Simulation summary

| crystal | space group | system | method | result |
|---|---|---|---|---|
| BaHfO9Si3 | #188 | - | r²SCAN | lattice thermal conductivity along the most conductive direction at 300 K (r2SCAN) 3.71 W/m-K |
| O9Ta3Y | #11 | - | r²SCAN | lattice thermal conductivity along the most conductive direction at 300 K (r2SCAN) 8.20 W/m-K |
| B2CaO6Ti | #148 | - | r²SCAN | lattice thermal conductivity along the most conductive direction at 300 K (r2SCAN) 9.96 W/m-K |
| Ba3Lu4O9 | R3 | - | r²SCAN | lattice thermal conductivity along the most conductive direction at 300 K (r2SCAN) 1.63 W/m-K |
| O7Sc2Ti2 | #12 | - | r²SCAN | lattice thermal conductivity along the most conductive direction at 300 K (r2SCAN) 7.76 W/m-K |
| calcite-type BGaO3 | #167 | - | r²SCAN | lattice thermal conductivity along the most conductive direction at 300 K (r2SCAN) 17.51 W/m-K |
| CuInMgTe3 | #20 | temperature: 300 | r²SCAN | lattice thermal conductivity along the most conductive direction at 300 K (r2SCAN) 7.38 W/m-K; directionally averaged lattice thermal conductivity κl at 300 K for a monoisotopic composition (Peierls–Boltzmann equation, r2SCAN) 6.76 W/m-K; four-phonon scattering rate of heat-carrying phonons normalized to their total rate at 300 K (Boltzmann equation, r2SCAN functional) 16.7 %; Λ50 at 300 K (phonon BTE, r2SCAN) 170.3 nm; κ_lat along the a axis at 300 K from the phonon Boltzmann equation in r2SCAN 5.58 W/m-K; r2SCAN lattice thermal conductivity κL in the b direction at 300 K from the phonon Boltzmann equation 7.00 W/m-K |
| orthorhombic LaGaO3 | Pnma | - | r²SCAN | lattice thermal conductivity along the most conductive direction at 300 K (r2SCAN) 5.34 W/m-K |
| Ba3MgNb2O9 | #164 | - | r²SCAN | lattice thermal conductivity along the most conductive direction at 300 K (r2SCAN) 5.27 W/m-K |
| Sr2MgWO6 | I4/m | - | r²SCAN | lattice thermal conductivity along the most conductive direction at 300 K (r2SCAN) 3.10 W/m-K |